Crystal & Symmetry & Case & Theory & Remark & Result \\
\hline
titanium silicide TiSi₂ & Cmcm, No. 63 & slip along [101̄] on the (010) plane, between atomic planes 1.58 Å apart, axes a < c < b & RPBE on r2SCAN geometries & not checked against measurements & unstable stacking-fault energy, relaxed only along the normal 1598 mJ/m² \\
BP & F4̄3m, No. 216 & γ-line for a rigid shift of 1/2[11̄0] on the (111) plane, in the shuffle set & LDA on r2SCAN geometries & not checked against measurements & unstable stacking-fault energy, relaxed only along the normal 3580 mJ/m² \\
zinc selenide ZnSe & F4̄3m, No. 216 & γ-line for a rigid shift of 1/2[11̄0] on the (111) plane, in the shuffle set, with 2×10²⁰ free holes per cm³ & LDA on r2SCAN geometries & not checked against measurements & unstable stacking-fault energy, relaxed only along the normal 857 mJ/m² \\
indium arsenide InAs & F4̄3m, No. 216 & γ-line for a rigid shift of 1/2[11̄0] on the (111) plane, in the shuffle set, with 2×10²⁰ free holes per cm³ & LDA on r2SCAN geometries & not checked against measurements & unstable stacking-fault energy, relaxed only along the normal 778 mJ/m² \\
CdSe & F-43m & slip by 1/2[110] on (001), between atomic planes 1.53 Å apart & HSE06 on r2SCAN geometries & not checked against measurements & unstable stacking-fault energy, relaxed only along the normal 1166 mJ/m² \\
cobalt silicide CoSi₂ & Fm3̄m, No. 225 & γ-line for a rigid shift of 1/2[11̄0] on the (111) plane, between atomic planes 1.53 Å apart & LDA on r2SCAN geometries & not checked against measurements & unstable stacking-fault energy, relaxed only along the normal 1967 mJ/m² \\
ZnO & P63mc & slip by 1/3[2-1-10] on (0001), in the shuffle set & r²SCAN & not checked against measurements & unstable stacking-fault energy, relaxed only along the normal 1148 mJ/m²; position of the unstable stacking fault as a fraction of the slip vector (normal relaxation only) 0.5; ideal shear strength (atoms relaxed only normal to the slip plane) 11.91 GPa \\
CuBe & Pm-3m & slip by [001] on (110) & r²SCAN & not checked against measurements; the true top may lie between two points & unstable stacking energy, atoms relaxed laterally as well as along the fault normal 749 mJ/m²; fraction of the full slip at which the generalized stacking fault energy peaks, also relaxed laterally 0.26 \\
cadmium telluride CdTe & F4̄3m, No. 216 & γ-line for a rigid shift of 1/2[11̄0] on the (111) plane, in the shuffle set, with 2×10²⁰ free holes per cm³ & LDA on r2SCAN geometries & not checked against measurements & unstable stacking-fault energy, relaxed only along the normal 485 mJ/m² \\
indium phosphide InP & F4̄3m, No. 216 & γ-line for a rigid shift of 1/6[112̄] on the (111) plane, in the glide set, under 2% tensile biaxial strain in the plane & PBEsol on r2SCAN geometries & not checked against measurements & unstable stacking-fault energy, relaxed only along the normal 1025 mJ/m²; GSFE at full slip (normal relaxation only) 25.2 mJ/m² \\
BN & F4̄3m, No. 216 & γ-line for a rigid shift of 1/2[11̄0] on the (111) plane, in the shuffle set, with 2×10²⁰ free holes per cm³ & LDA on r2SCAN geometries & not checked against measurements & unstable stacking energy, atoms relaxed laterally as well as along the fault normal 6789 mJ/m² \\
nickel silicide NiSi₂ & Fm3̄m, No. 225 & slip along [100] on the (001) plane, between atomic planes 1.31 Å apart, under 2% tensile biaxial strain in the plane & LDA on r2SCAN geometries & not checked against measurements & unstable stacking-fault energy, relaxed only along the normal 1544 mJ/m² \\
BAs & F4̄3m, No. 216 & γ-line for a rigid shift of 1/6[112̄] on the (111) plane, in the glide set, with 10×10²⁰ free electrons per cm³ & LDA on r2SCAN geometries & not checked against measurements & unstable stacking-fault energy, relaxed only along the normal 2416 mJ/m²; GSFE at full slip (normal relaxation only) 49.1 mJ/m² \\
Ge & Fd3̄m, No. 227 & γ-line for a rigid shift of 1/2[11̄0] on the (111) plane, in the shuffle set, under 2% tensile biaxial strain in the plane & HSE06 on r2SCAN geometries & not checked against measurements & unstable stacking energy, atoms relaxed laterally as well as along the fault normal 1568 mJ/m² \\
Cu3Au & Pm-3m & slip by 1/6[11-2] on (111), between atomic planes 2.19 Å apart, under 2% compressive biaxial strain in the plane & RPBE on r2SCAN geometries & not checked against measurements & unstable stacking-fault energy, relaxed only along the normal 142 mJ/m²; GSFE at full slip (normal relaxation only) 121 mJ/m² \\
SiC & P63mc & slip by 1/3[-1100] on (0001), 4H polytype, in the glide set, under 2% tensile biaxial strain in the plane & HSE06 on r2SCAN geometries & not checked against measurements & unstable stacking-fault energy, relaxed only along the normal 2849 mJ/m²; GSFE at full slip (normal relaxation only) 15.9 mJ/m² \\
C & Fd3̄m, No. 227 & γ-line for a rigid shift of 1/2[11̄0] on the (111) plane, in the shuffle set, with 10×10²⁰ free electrons per cm³ & HSE06 on r2SCAN geometries & not checked against measurements; an electronic state is unsure & unstable stacking-fault energy, relaxed only along the normal 9022 mJ/m² \\
Cu₃Pt intermetallic & Pm3̄m, No. 221 & γ-line for a rigid shift of 1/6[112̄] on the (111) plane, between atomic planes 2.13 Å apart & RPBE on r2SCAN geometries & not checked against measurements & unstable stacking-fault energy, relaxed only along the normal 165 mJ/m²; GSFE at full slip (normal relaxation only) 109 mJ/m² \\
GaN & P63mc & slip by 1/3[-12-10] on (10-10), between atomic planes 1.83 Å apart, under 2% compressive biaxial strain in the plane & LDA on r2SCAN geometries & not checked against measurements & unstable stacking-fault energy, relaxed only along the normal 2313 mJ/m² \\
molybdenum silicide MoSi₂ & I4/mmm, No. 139 & slip along [100] on the (011) plane, between atomic planes 0.95 Å apart, under 3% compressive strain along the plane's normal, counting the work against that constant stress & PBEsol on r2SCAN geometries & not checked against measurements & unstable stacking-fault energy, relaxed only along the normal 2561 mJ/m² \\
gallium oxide Ga₂O₃ & R3̄c, No. 167 & γ-line for a rigid shift of 1/3[21̄1̄0] on the (011̄2) plane, between atomic planes 1.43 Å apart & LDA on r2SCAN geometries & not checked against measurements; a relaxation didn't converge; the crystal came apart on this path, so it's no barrier to slip & unstable stacking-fault energy, relaxed only along the normal 3821 mJ/m² \\
GeO₂ & P4₂/mnm, No. 136 & slip along [001] on the (010) plane, between atomic planes 0.49 Å apart & HSE06 on r2SCAN geometries & not checked against measurements; the crystal came apart on this path, so it's no barrier to slip & unstable stacking energy, atoms relaxed laterally as well as along the fault normal 2062 mJ/m² \\
zirconium nitride ZrN & Fm3̄m, No. 225 & γ-line for a rigid shift of 1/2[11̄0] on the (111) plane & r²SCAN & not checked against measurements & unstable stacking-fault energy, relaxed only along the normal 2089 mJ/m²; position of the unstable stacking fault as a fraction of the slip vector (normal relaxation only) 0.5; ideal shear strength (atoms relaxed only normal to the slip plane) 28.65 GPa \\
zinc telluride ZnTe & F4̄3m, No. 216 & γ-line for a rigid shift of 1/2[11̄0] on the (111) plane, in the shuffle set, under 2% compressive biaxial strain in the plane & r²SCAN & not checked against measurements & unstable stacking-fault energy, relaxed only along the normal 748 mJ/m²; position of the unstable stacking fault as a fraction of the slip vector (normal relaxation only) 0.5; ideal shear strength (atoms relaxed only normal to the slip plane) 5.96 GPa \\
Ir & Fm3̄m, No. 225 & γ-line for a rigid shift of 1/6[112̄] on the (111) plane, under 2% tensile biaxial strain in the plane & RPBE on r2SCAN geometries & not checked against measurements & unstable stacking-fault energy, relaxed only along the normal 628 mJ/m²; GSFE at full slip (normal relaxation only) 309 mJ/m² \\
Sn & I4₁/amd, No. 141 & slip along [101̄] on the (101) plane & LDA on r2SCAN geometries & not checked against measurements & unstable stacking-fault energy, relaxed only along the normal 374 mJ/m² \\
indium nitride InN & P6₃mc, No. 186 & γ-line for a rigid shift of 1/3[11̄00] on the (0001) plane, in the glide set, under 3% compressive strain along the plane's normal, counting the work against that constant stress & r²SCAN & not checked against measurements & unstable stacking-fault energy, relaxed only along the normal 1651 mJ/m²; position of the unstable stacking fault as a fraction of the slip vector (normal relaxation only) 0.5; ideal shear strength (atoms relaxed only normal to the slip plane) 25.72 GPa; GSFE at full slip (normal relaxation only) 118 mJ/m² \\
aluminum antimonide AlSb & F4̄3m, No. 216 & γ-line for a rigid shift of 1/2[11̄0] on the (111) plane, in the shuffle set & HSE06 on r2SCAN geometries & not checked against measurements & unstable stacking-fault energy, relaxed only along the normal 1021 mJ/m² \\
Cu3Ge & Pmmn & slip by [010] on (201), between atomic planes 1.47 Å apart, axes b < c < a & r²SCAN & not checked against measurements & unstable stacking-fault energy, relaxed only along the normal 1174 mJ/m²; position of the unstable stacking fault as a fraction of the slip vector (normal relaxation only) 0.5; ideal shear strength (atoms relaxed only normal to the slip plane) 10.32 GPa \\
aluminum arsenide AlAs & F4̄3m, No. 216 & γ-line for a rigid shift of 1/6[112̄] on the (111) plane, in the glide set & HSE06 on r2SCAN geometries & not checked against measurements & unstable stacking-fault energy, relaxed only along the normal 1358 mJ/m²; GSFE at full slip (normal relaxation only) 22.7 mJ/m² \\
Si & Fd-3m & slip by 1/2[1-10] on (111), in the glide set & HSE06 on r2SCAN geometries & not checked against measurements; the cell has little or no gap & unstable stacking energy, atoms relaxed laterally as well as along the fault normal 1992 mJ/m² \\
nickel silicide Ni₃Si & Pm3̄m, No. 221 & γ-line for a rigid shift of 1/2[11̄0] on the (111) plane, between atomic planes 2.00 Å apart & PBEsol on r2SCAN geometries & not checked against measurements & unstable stacking-fault energy, relaxed only along the normal 1073 mJ/m²; GSFE at full slip (normal relaxation only) 702 mJ/m² \\